First-principles data

MgCdSSe (P3m1) was studied in M11, where its computed width of the largest electronic gap close to EF equals 7.325 eV and its computed HOMO-LUMO gap equals 7.325 eV.
Within HISS, BaAgSi (Immm) is found to have a DOS near EF (about ±0.2 eV) of 0.474 states/eV per atom.
Substitutional tellurium on the sulfur site (next to 2 Hf and 1 Zr) in a sheet of Hf₃ZrS₈ (1 of 24 replaced) was studied in HSE06, where its length of lattice vector a equals 7.303 angstrom, its thickness between the outermost atoms equals 3.401 angstrom, its average distance from the dopant site to its 3 nearest neighbors equals 2.894 angstrom and its relative variation of the area per atom equals 0.677 %.
Within r2SCAN+SOC, the (001) face of YIrGa (Pnma) (15.4 Å thick film) is found to have a surface energy γ of 1.59 J/m2.
Within r2SCAN, the (100) surface of CsK2Au2 (Cmc21) (7.7 Å film) is found to have a DOS near EF (about ±0.2 eV) of 0.548 states/eV per atom.
Within LDA, AlGaP₂Te₄Se₄ (P1) (remark: doubtful: it relaxed to a cell whose proportions differ from the given one's by over 8%) is found to have an atomic volume of 27.1 Å^3/atom.
An ultrathin sheet of ZrPt₂S₆ (C2/m) (2 monolayers) was studied in r2SCAN+D3(BJ) (remark: doubtful: the cells may differ in a second way, such as a distortion that only some of them made, so their differences needn't come from the stated change), where its ionization energy equals 6.22 eV.
Within r2SCAN, substitutional yttrium on the scandium site (next to 3 Se and 3 Te) in Sc₃Te₂Se₂ (P1̄) (1 of 12 replaced) is found to have a length of lattice vector a of 3.949 angstrom, a unit-cell parameter b of 6.850 angstrom, a lattice parameter c of 7.064 angstrom, an average distance from the dopant site to its 6 nearest neighbors of 2.924 angstrom and a per-atom volume change ΔV/V0 of 1.445 %.
Ti2NbAl3 (P-3m1) was studied in PBEsol, where its length of lattice vector a equals 4.504 angstrom, its lattice parameter c equals 5.482 angstrom, its ρ equals 4.648 g/cc, its nearest-neighbor distance averaged over all atoms equals 2.664 angstrom and its minimum interatomic distance equals 2.626 angstrom.
The (110) face of Zr₄VCN₄ (I4mm) (9.0 Å thick film) was studied in HSE06, where its net magnetization equals 0.23 μB per atom.
Hf2Zr2S5Se3 (Pm) was studied in DD-RSH-CAM, where its computed width of the largest electronic gap close to EF equals 1.115 eV and its computed HOMO-LUMO gap equals 1.115 eV.
Within r2SCAN, the (001) face of TeSe (P2₁2₁2₁) (11.2 Å thick film) is found to have a CBM depth below vacuum of 4.05 eV.
La₂SnO₅ (Pbam) was studied in r2SCAN, where its atomic volume equals 13.6 Å^3/atom.
Y₅Pd₂Ag (Fmmm) was studied in r2SCAN, where its length of lattice vector a equals 10.99 angstrom, its unit-cell parameter b equals 10.99 angstrom and its lattice parameter c equals 13.48 angstrom.
Within r2SCAN+rVV10+SOC, substitutional magnesium on the titanium site (next to 4 Al and 8 Co) in Ti₂NbCo₆Al₃ (Pmm2) (1 of 8 replaced) (remark: doubtful: it includes the strain energy of another functional's geometry) is found to have an energy of substitution of 0.89 eV.
Within SevenNet-l3i5 (machine-learned potential), Ni₃Sn₂ (R3̄m) is found to have a minimum optical phonon frequency ω_min at the Γ point (imaginary modes negative) of 82.21 1/cm.
Substitutional fluorine on the oxygen site in sodium sulphite (P3̄) (1 of 18 replaced) was studied in r2SCAN, where its cell spin magnetic moment equals 1 μ_B and its largest single-site spin moment (m_max) equals 0.196 μ_B.
In₂AlGa₃Te₅Se (Cm) was studied in rev-vdW-DF2, where its orientationally averaged effective hole mass (harmonic average) equals 0.278 mₑ and its mixing energy relative to In₂Ga₄Te₅Se and In₂Al₄Te₅Se in the Cm structure equals 0.362 meV/atom.
Within r2SCAN, the (110) face of Zr₃Fe₂Ir (P4/mmm) (9.0 Å thick film) is found to have a surface energy γ of 1.81 J/m2.
Substitutional vanadium on the hafnium site in barium hafnium sulfide (Cmmm) (1 of 6 replaced) was studied in HSE06, where its computed width of the largest electronic gap close to EF equals 0.986 eV, its computed HOMO-LUMO gap equals 0.986 eV, its cell spin magnetic moment equals 1 μ_B and its largest single-site spin moment (m_max) equals 1.131 μ_B.
Within PET-MAD-S 1.6 (machine-learned potential), a neutral native iridium interstitial in Y₄Ir₇Ge₆ (Im3̄m) (34-site supercell, all Δμ = 0 relative to the elemental phases) is found to have a ΔEf of 3.54 eV.
Within PBEsol, Au₂Ag₈In (C2/m) is found to have a bulk modulus B of 123 GPa.
Within r2SCAN+rVV10, a neutral Co vacancy in MoCoP (Pnma) (24-atom cell, from the pure elements) is found to have a ΔEf of 1.25 eV.
Within BEEF-vdW, substitutional aluminum on the scandium site in ScBiRu₂O₆ (R3) (1 of 4 replaced) (remark: doubtful: the average over energy may be far from the value at the Fermi level itself, and can even change the other way) is found to have a DOS near EF (about ±0.4 eV) of 0.665 states/eV per atom.